Simulation summary

Crystal; Space group; Theory; Remark; Result
Fm-3m NbN (100) on F-43m InSb (110); -; r2SCAN+rVV10; -; "shortest film–substrate distance 2.90 Å; interface dipole -1.76 eV"
R-3m RbSmSe2 (10-14)/Pn-3m Cu2O (110); -; r2SCAN+rVV10 with HSE06 band edges; 4f levels left out; "valence band step from Cu2O to RbSmSe2 -0.00974 eV; conduction band step from Cu2O to RbSmSe2 0.550 eV"
Ti2N (110) covered by Cd (0001); -; r2SCAN+rVV10; -; "work of separation W_sep 2.38 J/m2; adhesion energy Wad (capped at twice the metal's surface energy) 0.919 J/m2; equilibrium contact angle 0 deg; interfacial separation 1.83 Å"
Nb4V2Si5; #72; r2SCAN meta-GGA; -; formation energy per atom -0.7 eV atom⁻¹
P-31c Ti6O (0001) on Immm CsS (010); -; r2SCAN+rVV10; -; "shortest film–substrate distance 2.38 Å; interface dipole 0.865 eV"
Imma SiB3 (100)/Fm-3m Xe (100), coincidence cell 2; -; r2SCAN+rVV10 with HSE06 band edges; -; "valence band step from Xe to SiB3 2.72 eV; conduction band step from Xe to SiB3 -2.06 eV"
AgTa0.25Nb0.75O3/BiScO3 heterojunction on BiScO3(001); -; a dielectric-dependent hybrid + SOC; -; "valence band step from BiScO3 to AgTa0.25Nb0.75O3 0.0826 eV; calculated energy gap of AgTa0.25Nb0.75O3 2.34 eV; calculated energy gap of BiScO3 3.49 eV"
Fm-3m Al(110) on R3c BiFeO3(11-20); -; r2SCAN+rVV10 with HSE06 band edges; this method failed a lab check: a barrier's change between two metals on one substrate; "Ec − EF at the interface 0.741 eV; EF − Ev at the interface 2.64 eV"
R-3m MoB2(01-12) on Fd-3m Bi2Ru2O7(111); -; r2SCAN+rVV10; -; "work of separation W_sep 2.68 J/m2; shortest film–substrate distance 1.41 Å; work function of MoB2 minus that of Bi2Ru2O7 -0.601 eV"
InAs0.6875P0.3125/In0.8125Ga0.1875As heterojunction on InAs0.6875P0.3125(001); -; HSE06 + SOC; -; "conduction band step from InAs0.6875P0.3125 to In0.8125Ga0.1875As -0.115 eV; valence band step from In0.8125Ga0.1875As to InAs0.6875P0.3125 -0.121 eV; calculated energy gap of InAs0.6875P0.3125 0.605 eV; calculated energy gap of In0.8125Ga0.1875As 0.369 eV"
R-3m YOF(0001) on R-3m RbLuS2(0001); -; r2SCAN+rVV10 with HSE06 band edges; -; "valence band step from RbLuS2 to YOF -5.13 eV; conduction band step from RbLuS2 to YOF -1.70 eV"
Pnma PdSi (011) on P21/c MoO2 (10-1); -; r2SCAN+rVV10; -; "work of separation W_sep 1.54 J/m2; shortest film–substrate distance 1.66 Å; work function of PdSi minus that of MoO2 -0.0194 eV"
Imma Zn2SnO4 (001) [spinel (100)]/Fm-3m SrS (100); -; r2SCAN+rVV10 with HSE06 band edges; -; "valence band step from SrS to Zn2SnO4 -1.22 eV; conduction band step from SrS to Zn2SnO4 -1.82 eV"
P6/mmm ScB2(11-20) on P42/mmc PtS(101); -; r2SCAN+rVV10 with HSE06 band edges; this method failed a lab check: a barrier's change between two metals on one substrate; "Ec − EF at the interface 0.554 eV; EF − Ev at the interface 1.01 eV"
Fm-3m Pt(111) on I4/mmm TiGa3(101); -; r2SCAN+rVV10; -; "work of separation W_sep 4.45 J/m2; shortest film–substrate distance 2.35 Å; work function of Pt minus that of TiGa3 1.39 eV"
R-3m RbDyO2 (0001) on R-3c InF3 (01-12); -; r2SCAN+rVV10; -; "work of separation W_sep 0.301 J/m2; shortest film–substrate distance 2.80 Å; interface dipole -2.90 eV"
F-43m BAs (110) on I-42m Cu2CdGeSe4 (001); -; r2SCAN+rVV10; -; "work of separation W_sep 0.382 J/m2; shortest film–substrate distance 2.18 Å; interface dipole -0.0832 eV"
Fm-3m PaN (111) on Fm-3m SrS (100); -; r2SCAN+rVV10; this method failed a lab check: work of separation; work of separation W_sep 0.862 J/m2
F-43m GaP(110) on I4/mmm Sr2TiO4(001), fit 2; -; r2SCAN+rVV10; -; "work of separation W_sep 0.690 J/m2; shortest film–substrate distance 1.86 Å; interface dipole 2.32 eV"
P63mc ZnO(0001)A on R-3m AgScO2(0001); -; r2SCAN+rVV10 with HSE06 band edges; -; "valence band step from AgScO2 to ZnO -0.294 eV; conduction band step from AgScO2 to ZnO -1.29 eV"
P4/mmm K2PtCl4 (111) on P4/nmm CaHBr (001); -; r2SCAN+rVV10; -; "work of separation W_sep 0.152 J/m2; shortest film–substrate distance 3.22 Å; interface dipole -0.183 eV"
Pm-3n Nb3Te(111) on P4mm PbTiO3(100); -; r2SCAN+rVV10; this method failed a lab check: work of separation; work of separation W_sep 2.53 J/m2
Fm-3m Au(111) on Pnna BiNbO4(010); -; r2SCAN+rVV10; -; "shortest film–substrate distance 3.18 Å; interface dipole 0.898 eV"
P-4m2 AlGaAs2 (100) [zincblende (110)] on Fd-3m Si (100); -; r2SCAN+rVV10; -; shortest film–substrate distance 2.31 Å